Calculated properties

orthorhombic In₄IrLa (space group Pmma, no. 51) by DFT (r2SCAN) => plasma energy 1.68 eV, r.m.s. Fermi speed 3.18 ×10⁵ m/s, interconnect figure of merit ρλ 64.7 ×10⁻¹⁶ Ω m², ωp,min 1.58 eV, Drude plasma energy (maximum over directions) 1.78 eV, ρλ along the most favorable axis 60.1 ×10⁻¹⁶ Ω m²
triclinic C₁₆H₁₄N₄O₃S (space group P1̄, no. 2) by r2SCAN+rVV10 => minimum H–N interatomic distance 1.01 Å, minimum C–H interatomic distance 1.08 Å, minimum O–N interatomic distance 1.23 Å, minimum C–N interatomic distance 1.31 Å, minimum C–O interatomic distance 1.35 Å, nearest-neighbour spacing d(C–C) 1.38 Å